ωB97X-D3(BJ) run on gas-phase proton-transfer reaction HfI4 + HBr → HfBrI3 + HI finished: Hf-Br distance (new bond in the first product) = 2.45 Å, Hf-Br Mayer bond order (new bond in the first product) = 1.19, Hirshfeld charge on the Hf in the first product = 0.42 e, H-I distance (new bond in the second product) = 1.61 Å, H-I Mayer bond order (new bond in the second product) = 0.99